Simulation summary

orthorhombic Cu2S (Imm2) / r²SCAN / V_zz(Cu): 6.31 ×10²¹ V/m² / Cu quadrupolar asymmetry parameter η_Q: 0.67 / magnitude of the Cu quadrupole coupling constant: 33.6 MHz / max. NQR freq. (Cu): 18.0 MHz / V_zz(S): -3.73 ×10²¹ V/m² / S quadrupolar asymmetry parameter η_Q: 0.77
Sc6GaAs2Se3 (C2/m) / r²SCAN / V_zz(Ga): 4.90 ×10²¹ V/m² / Ga quadrupolar asymmetry parameter η_Q: 0.36 / magnitude of the Ga quadrupole coupling constant: 20.3 MHz / max. NQR freq. (Ga): 10.3 MHz / V_zz(As): 0.51 ×10²¹ V/m² / As quadrupolar asymmetry parameter η_Q: 0.45
YPdAg (I4mm) / r²SCAN / V_zz(Ag): -3.28 ×10²¹ V/m² / Ag quadrupolar asymmetry parameter η_Q: 0.00
monoclinic Sr6As2PCl3 (C2/m) / r2SCAN+rVV10 / V_zz(As): 4.98 ×10²¹ V/m² / As quadrupolar asymmetry parameter η_Q: 0.01 / magnitude of the As quadrupole coupling constant: 37.4 MHz / max. NQR freq. (As): 18.7 MHz / V_zz(P): 1.98 ×10²¹ V/m² / P quadrupolar asymmetry parameter η_Q: 0.01
Ho3Co2Ge4 (C2/m) / r²SCAN / V_zz(Co): 4.74 ×10²¹ V/m² / Co quadrupolar asymmetry parameter η_Q: 0.91 / magnitude of the Co quadrupole coupling constant: 48.2 MHz / max. NQR freq. (Co): 9.39 MHz
orthorhombic Hf3NbC4 (Cmmm) / r²SCAN / V_zz(Nb): 2.14 ×10²¹ V/m² / Nb quadrupolar asymmetry parameter η_Q: 0.89 / magnitude of the Nb quadrupole coupling constant: 16.5 MHz / max. NQR freq. (Nb): 2.57 MHz
double perovskite Ba2LuReO6 / r²SCAN / V_zz(Ba): -0.14 ×10²¹ V/m² / Ba quadrupolar asymmetry parameter η_Q: 0.08 / magnitude of the Ba quadrupole coupling constant: 0.790 MHz / max. NQR freq. (Ba): 0.395 MHz / V_zz(Lu): -0.52 ×10²¹ V/m² / Lu quadrupolar asymmetry parameter η_Q: 0.06
monoclinic Co5(TeO3)4Cl2 (C2/c) / r2SCAN+U+rVV10 / V_zz(Cl): -5.48 ×10²¹ V/m² / Cl quadrupolar asymmetry parameter η_Q: 0.77 / magnitude of the Cl quadrupole coupling constant: 10.8 MHz / max. NQR freq. (Cl): 5.93 MHz
orthorhombic UO2Br2 (Pnma) / r²SCAN / V_zz(U): 57.6 ×10²¹ V/m² / U quadrupolar asymmetry parameter η_Q: 0.09 / V_zz(Br): -17.0 ×10²¹ V/m² / Br quadrupolar asymmetry parameter η_Q: 0.67 / magnitude of the Br quadrupole coupling constant: 127 MHz / max. NQR freq. (Br): 68.0 MHz
monoclinic Ag4Zn5Al2 (P2/m) / r²SCAN / V_zz(Al): 1.22 ×10²¹ V/m² / Al quadrupolar asymmetry parameter η_Q: 0.68 / magnitude of the Al quadrupole coupling constant: 4.34 MHz / max. NQR freq. (Al): 1.21 MHz
tetragonal K2CaCdAs2 (P-4m2) / r2SCAN+rVV10 / V_zz(K): -0.39 ×10²¹ V/m² / K quadrupolar asymmetry parameter η_Q: 0.60 / magnitude of the K quadrupole coupling constant: 0.570 MHz / max. NQR freq. (K): 0.302 MHz / V_zz(Ca): 0.52 ×10²¹ V/m² / Ca quadrupolar asymmetry parameter η_Q: 0.00
GdY2Mg3ZnTl2 (Amm2) / r²SCAN / V_zz(Zn): -1.72 ×10²¹ V/m² / Zn quadrupolar asymmetry parameter η_Q: 0.14 / magnitude of the Zn quadrupole coupling constant: 5.07 MHz / max. NQR freq. (Zn): 1.51 MHz / V_zz(Tl): -21.7 ×10²¹ V/m² / Tl quadrupolar asymmetry parameter η_Q: 0.08